DFT results

Task: estimate the r2SCAN result for a Sb-on-In substitution in glassy InGaZnO₄ (mean over sites, Fermi level at the valence band's top, against rhombohedral Sb and tetragonal In) (remark: the same calculation in HSE06 failed its lab check; a learned potential made the glass).
Answer: defect formation enthalpy in charge state +2 -1.42 eV, defect formation enthalpy in charge state +1 0.26 eV and defect formation enthalpy in charge state 0 1.24 eV

Q: What does r2SCAN with HSE06's shift give for glassy Al₃₄.₃Ba₁₀.₄B₂.₄O₂₈.₁N₂₄.₉ (remark: a learned potential made the glass)?
A: The calculated Tauc-plot optical bandgap is 3.737 eV and the real part of the refractive index at 633 nm is 1.898.

Q: What does HSE06 give for a vanadium-on-Hf substitution in glassy HfSiO₄ (remark: this method missed its lab check; a learned potential made the glass)?
A: The σ of the vertical level E − EV over sites, q = +1 → 0 is 0.48 eV, the σ of the vertical level E − EV over sites, q = 0 → +1 is 0.41 eV, the σ of the vertical level E − EV over sites, q = 0 → -1 is 0.30 eV, the σ of the vertical level E − EV over sites, q = -1 → 0 is 0.51 eV, the σ of the vertical level E − EV over sites, q = -1 → -2 is 0.45 eV and the σ of the vertical level E − EV over sites, q = -2 → -1 is 0.48 eV.

Task: estimate the r2SCAN+rVV10 result for glassy Ta₁₇.₉Ga₉.₆Hf₄.₅O₆₈.₁ (remark: a learned potential made the glass; this method failed its lab check; its conductivities tend to be low).
Answer: Allen–Feldman κ at 100 K 0.349 W/m-K, Allen–Feldman κ at 150 K 0.465 W/m-K, Allen–Feldman κ at 200 K 0.551 W/m-K, Allen–Feldman κ at 250 K 0.615 W/m-K, Allen–Feldman κ at 400 K 0.726 W/m-K and Allen–Feldman κ at 500 K 0.763 W/m-K

Task: estimate the r2SCAN result for amorphous Zr54Ta21Y14Si11 (remark: a learned potential made the glass).
Answer: mass density 7.629 g/cm^3, mean coordination number ⟨r⟩ 12.057, bond length (mean) 3.164 Å and per-atom formation energy -0.023 eV per atom

Q: What does r2SCAN+rVV10 give for glassy B₀.₆₁₁C₀.₀₈₄N₀.₃₀₅:H (5 at.% H, mass density 2.771 g cm⁻³) (remark: a learned potential made the glass)?
A: The specific heat capacity in the harmonic approximation at 500 K is 1.45 J g⁻¹ K⁻¹ and the specific heat capacity in the harmonic approximation at 600 K is 1.62 J g⁻¹ K⁻¹.

Task: estimate the r2SCAN+rVV10 result for glassy germanium-selenium-sulfur (42 at.% Ge, 23 at.% Se and 35 at.% S) (remark: a learned potential made the glass).
Answer: mean Born effective charge of germanium 2.30 e, mean Born effective charge of sulfur -1.74 e and mean Born effective charge of selenium -1.53 e

Q: What does r2SCAN+rVV10 give for glassy silicon-carbon-oxygen (75 at.% Si, 17 at.% C and 8 at.% O, mass density 2.451 g cm⁻³) (remark: a learned potential made the glass)?
A: The P is -2.9 GPa.

Q: What does r2SCAN give for glassy tungsten-zirconium-nitrogen (62 at.% W, 21 at.% Zr and 17 at.% N) (remark: a learned potential made the glass; some cells are partly ordered; this method failed its lab check)?
A: The total thermal conductivity κ_tot at 600 K is 8.84 W/m-K.

Q: What does r2SCAN+rVV10 give for glassy GeS₂ (remark: a learned potential made the glass)?
A: The specific heat capacity in the harmonic approximation at 500 K is 0.521 J g⁻¹ K⁻¹ and the specific heat capacity in the harmonic approximation at 600 K is 0.529 J g⁻¹ K⁻¹.

Task: estimate the r2SCAN+rVV10 result for glassy Zn₂₃.₁Al₁₅.₈Ga₃.₂Mg₃.₂O₅₄.₈ (remark: a learned potential made the glass).
Answer: specific heat capacity in the harmonic approximation at 500 K 0.705 J g⁻¹ K⁻¹ and specific heat capacity in the harmonic approximation at 600 K 0.731 J g⁻¹ K⁻¹

Q: What does r2SCAN+rVV10 give for glassy (Ta₀.₅₉Nb₀.₄₁)₂O₅ (remark: a learned potential made the glass)?
A: The mass density is 6.00 g/cm^3.